First-principles data

We ran HSE06 on a (001)-oriented film of Ir$_{2}$ZrSi (thickness ≈ 10 Å, indices referred to the ordered cell, Ru substituted for the outermost Ir) and found that its density of states within about 0.2 eV of the Fermi level is 0.440 states/eV per atom.
We ran r²SCAN on the Li$_\text{Si}$ defect in A15 Mo$_{3}$Si [#223] (1 out of 8) (remark: doubtful) and found that its substitution energy is 2.04 eV.
We ran SCAN+rVV10 on a neutral Ti interstitial in Ba2ZrTiO6 [Fm-3m] (40-atom cell) (remark: doubtful: the moment doesn't fit the electron count, so bands are partly filled on this k-mesh) and found that its net spin moment of the cell is 3.111 μB and its largest spin moment on one atom is 1.635 μB.
We ran r²SCAN on ordered TaW$_{0.5}$Mo$_{1.5}$N$_{2}$ [#99] and found that its density of states within about 0.2 eV of the Fermi level is 0.284 states/eV per atom.
We ran r²SCAN on the V$_\text{Pt}^{0}$ defect (next to 8 Pt, 2 W and 2 Zn) in ZnPt$_{6}$W [#123] (32 atoms per supercell) and found that its mean outward shift of the defect site's first shell of neighbours is -0.069 Å and its largest shift of a host atom is 0.148 Å.
We ran r²SCAN on the Cu$_\text{Pd}$ defect (site 3 of 3) in ordered SrPd$_{2}$Ge$_{1.5}$Si$_{0.5}$ [#115] (1 out of 16) and found that its density of states within about 0.4 eV of the Fermi level is 0.447 states/eV per atom.
When ordered CsLiCd$_{0.5}$Hg$_{0.5}$Se$_{2}$ [#21] is calculated with r²SCAN, the bulk modulus is 24 GPa.
We ran PBEsol on the Cu$_\text{Pt}$ defect in Ga$_{4}$PtRu$_{2}$ [#139] (1 out of 4) and found that its substitution energy is 0.97 eV.
When Al₆Nb₄RhRu [P-3m1] is calculated with HSE06, the formation energy is -0.65 eV per atom.
When the Pt$_\text{Ti}^{0}$ defect in Ni$_{3}$Pt$_{3}$Ti$_{2}$ [#47] (32 atoms per supercell) is calculated with PBEsol, the density of states within about 0.4 eV of the Fermi level is 0.656 states/eV per atom.
We ran HSE06 on the BiSnCuSe$_{3}$ (010) surface [#11] (8.1 Å thick) and found that its theoretical smallest direct gap is 1.220 eV.
When MnFeB2 [Amm2] is calculated with PBEsol+DMFT, the largest lasting moment of a d shell in the paramagnet is 1.465 μB and the largest instantaneous moment of a d shell is 2.340 μB.
When the Ni$_{5}$Cr (10$\bar{1}$0) surface [#189] (14.7 Å thick) is calculated with r²SCAN (remark: doubtful), the surface energy is 2.56 J/m².
When the TiKPSe$_{5}$ (001) surface [#12] (13.1 Å thick) is calculated with PBEsol, the electron affinity is 4.62 eV.
We ran HSE06 on the SrPS$_{4}$ (010) surface [#2] (12.7 Å thick) and found that its ionization potential is 7.12 eV.
When Sc6MnBi2 [P-62m] is calculated with SevenNet-l3i5 (machine-learned potential), the elastic constant C44 is 27.69 GPa and the Poisson's ratio (Hill average) is 0.321.